formula & space group & functional & lowest q = 0 optical phonon frequency ν_opt (minus sign if imaginary) [cm-1] \\
\hline
Ti-Co-Cu compound Ti3Co2Cu & P-3m1, #164 & EAM (force field) & 113.8 \\